Task: estimate the r²SCAN ΔSCF on r²SCAN+rVV10 geometries result for a C atom (in C2H4O; bonded to H, O and C, and to O of the surface) of reacted MeCHO (inserted into a surface Si-O bond) on a-SiO2 functionalized with OH at 4.1 groups/nm² (coverage = 0.69/nm2) (remark: its lab check passed, but had no case like this; one small patch, and a learned potential made the glass; the surface is metastable, as it has a lower form; other products may be lower).
Answer: carbon 1s ionisation energy referred to the adsorbate-free surface's vacuum level after calibration against a single measured line 294.12 eV

Task: estimate the r²SCAN ΔSCF on r²SCAN+rVV10 geometries result for a C atom (in C2H6N; bonded to 3 H and N; one of 2 alike) of reacted Ta(NMe2)5 (split into C8H24N4Ta (on Ru) and C2H6N (on Ru)) on adsorbate-free Ru (0001) facet (coverage = 0.99/nm2) (remark: its lab check passed, but had no case like this; other products may be lower).
Answer: C 1s core-level binding energy (CLBE, Fermi-level reference, aligned to one measured peak) 285.36 eV

Task: estimate the RPBE ΔSCF on r²SCAN+rVV10 geometries result for a C atom (bonded to 2 H, N and C; one of 2 alike) of gaseous bis(1-dimethylamino-2-propoxo)nickel (Ni(dmap)2) (single molecule in vacuum) (remark: its lab check passed, but lacked some of these elements).
Answer: C 1s CEBE (vs. vacuum, calibrated to one measured line) 290.74 eV and ΔEB(C 1s) relative to C bound to 4 H in CH4(g) -0.10 eV

Q: What does RPBE ΔSCF on r²SCAN+rVV10 geometries give for a C atom (bonded to H and 2 N; C-N 1.33 Å) of intact adsorbed 1,2,4-triazole on Mo(110), with half a layer of O in threefold hollows (2×1) (coverage 0.89 per nm²) (remark: its lab check passed, but had no case like this)?
A: The C 1s core-level binding energy (CLBE, Fermi-level reference, aligned to one measured peak) is 286.11 eV.

Q: What does HSE06 ΔSCF on r²SCAN+rVV10 geometries give for a C atom (bonded to 3 H and C) of intact adsorbed SiMe3(OEt) on hydroxylated monoclinic HfO2(-111), with 2.3 terminal OH and 2.3 bridging OH per nm² (coverage 0.76 per nm²) (remark: its lab check passed, but had no case like this)?
A: The carbon 1s ionisation energy referred to the adsorbate-free surface's vacuum level after calibration against a single measured line is 290.30 eV.

Q: What does PBEsol ΔSCF on r²SCAN+rVV10 geometries give for a C atom (bonded to H and 2 C; one of 3 alike) of gaseous tris(acetylacetonato)gallium (Ga(acac)3) (single molecule in vacuum) (remark: its lab check passed, but lacked some of these elements)?
A: The C 1s CEBE (vs. vacuum, calibrated to one measured line) is 289.46 eV and the ΔEB(C 1s) relative to C bound to 4 H in CH4(g) is -1.38 eV.

Q: What does r²SCAN ΔSCF on r²SCAN+rVV10 geometries give for a C atom (bonded to H, C and N, and to Rh of the surface; one of 2 alike) of intact adsorbed pyrrole on adsorbate-free Rh (111) facet (coverage = 1.01/nm2) (remark: its lab check passed, but had no case like this)?
A: The C 1s core-level binding energy (CLBE, Fermi-level reference, aligned to one measured peak) is 285.30 eV.

Q: What does PBEsol ΔSCF on r²SCAN+rVV10 geometries give for a C atom (in C4H10Ga; bonded to 3 H and C; one of 2 alike) of reacted GaEt3 (split into C4H10ClGa (with Cl from the slab, with no bond to the surface) and C2H5 (on Si)) on Si(100)-(2×1) with two Cl atoms per dimer, one at each end (coverage = 0.85/nm2) (remark: its lab check passed, but had no case like this; other products may be lower)?
A: The carbon 1s ionisation energy referred to the adsorbate-free surface's vacuum level after calibration against a single measured line is 289.50 eV.

Task: estimate the r²SCAN ΔSCF on r²SCAN+rVV10 geometries result for a C atom (bonded to 2 O and C) of intact adsorbed tBuCOOH on a-Al2O3 functionalized with OH at 7.2 groups/nm² (coverage = 0.90/nm2) (remark: one small patch, and a learned potential made the glass; the surface is metastable, as it has a lower form; less sure, as electrons probably drifted into a level that the hole pulls down).
Answer: carbon 1s ionisation energy referred to the adsorbate-free surface's vacuum level after calibration against a single measured line 294.72 eV

Q: What does PBEsol ΔSCF on r²SCAN+rVV10 geometries give for a C atom (in C3H9Pt; bonded to 3 H and Pt) of reacted Pt(MeCp)Me3 (split into C3H9Pt (on Si and Ti) and C6H7 (on Ti)) on bare C54-TiSi2(001) (coverage 0.64 per nm²) (remark: its lab check passed, but had no case like this; the thin slab distorts; the surface is metastable, as it has a lower form; other products may be lower)?
A: The C 1s core-level binding energy (CLBE, Fermi-level reference, aligned to one measured peak) is 283.84 eV.

Q: What does r²SCAN ΔSCF on r²SCAN+rVV10 geometries give for a C atom (bonded to O and Ru, and to Ti of the surface) of intact adsorbed tricarbonyl(1,3-cyclohexadiene)ruthenium on bare, unpassivated (100) TiN (coverage = 0.86/nm2) (remark: its lab check passed, but had no case like this)?
A: The C 1s core-level binding energy (CLBE, Fermi-level reference, aligned to one measured peak) is 284.92 eV.

Task: estimate the HSE06 ΔSCF on r²SCAN+rVV10 geometries result for a C atom (in CH3AlCl; bonded to 3 H and Al) of the adsorbed product of the step N-H* + AlMe2Cl → N-AlMeCl* + CH4 on AlN(10-10) surface with every topmost Al capped by one NH2 and every topmost N by one H (coverage = 1.08/nm2) (remark: its lab check passed, but had no case like this; the product may have lower forms).
Answer: carbon 1s ionisation energy referred to the adsorbate-free surface's vacuum level after calibration against a single measured line 287.90 eV

Task: estimate the r²SCAN ΔSCF on r²SCAN+rVV10 geometries result for a C atom (bonded to 3 H and Pt; 5.4 Å above the adsorbate-free surface's top heavy atom) of intact adsorbed Pt(MeCp)Me3 on Ir(111), with a quarter layer of O in fcc hollows (2×2) (coverage 0.98 per nm²) (remark: its lab check passed, but had no case like this; a charge-transfer final state, so the main line may lie higher).
Answer: C 1s core-level binding energy (CLBE, Fermi-level reference, aligned to one measured peak) 284.13 eV

Task: estimate the HSE06 ΔSCF on r²SCAN+rVV10 geometries result for a C atom (bonded to 3 H and Al) of intact adsorbed AlMe2Cl on bare β-Si3N4(0001) (coverage 0.67 per nm²) (remark: its lab check passed, but had no case like this; the surface is metastable, as it has a lower form; at best metastable, as a reacted form is lower).
Answer: carbon 1s ionisation energy referred to the adsorbate-free surface's vacuum level after calibration against a single measured line 290.19 eV

Task: estimate the HSE06 ΔSCF on r²SCAN+rVV10 geometries result for a C atom (bonded to 2 H, O and C) of intact adsorbed EtOH on bare amorphous InGaZnO4 (coverage 0.86 per nm²) (remark: its lab check passed, but had no case like this; one small patch, and a learned potential made the glass).
Answer: carbon 1s ionisation energy referred to the adsorbate-free surface's vacuum level after calibration against a single measured line 292.81 eV

Q: What does HSE06 ΔSCF on r²SCAN+rVV10 geometries give for a C atom (bonded to 2 O and C, and to O of the surface) of intact adsorbed acetic acid on bare monoclinic ZrO2(-111) (coverage 0.75 per nm²) (remark: its lab check passed, but had no case like this; at best metastable, as a reacted form is lower)?
A: The carbon 1s ionisation energy referred to the adsorbate-free surface's vacuum level after calibration against a single measured line is 294.65 eV.

Q: What does r²SCAN ΔSCF on r²SCAN+rVV10 geometries give for a C atom (bonded to 2 H, C and Ru) of gaseous dicarbonyl(cyclopentadienyl)(ethyl)ruthenium (RuCpEt(CO)2) (single molecule in vacuum) (remark: its lab check passed, but lacked some of these elements)?
A: The C 1s CEBE (vs. vacuum, calibrated to one measured line) is 289.43 eV, the ΔEB(C 1s) relative to C bound to 4 H in CH4(g) is -1.41 eV, the initial-state contribution to the C 1s core-level shift relative to C bonded to 4 H in gas-phase CH4 is 0.45 eV and the C 1s BE shift due to final-state effects, referenced to C with 4 bonded H neighbors in CH4 vapor is -1.86 eV.

Q: What does r²SCAN ΔSCF on r²SCAN+rVV10 geometries give for a C atom (bonded to 2 H, N and C; one of 4 alike) of intact adsorbed SiH2(NEt2)2 on bare CoSi2(111) slab whose topmost trilayer is Si–Co–Si (coverage = 0.91/nm2) (remark: its lab check passed, but had no case like this; partly dissociated, with a bond stretched by over 18%; at best metastable, as a reacted form is lower)?
A: The C 1s core-level binding energy (CLBE, Fermi-level reference, aligned to one measured peak) is 285.35 eV.